First-principles data

GaAg₂BSe₄ (space group I4̄) by r2SCAN → C44 9.96 GPa, ν_VRH 0.397, longitudinal sound velocity vl (polycrystalline) 3.865 km/s, transverse elastic wave velocity in the polycrystal 1.599 km/s, Debye temperature from elastic constants 192.3 K
PbCs₂Cl₂At₂ (space group I4/mmm) by BEEF-vdW → enthalpy of formation -1.59 eV atom⁻¹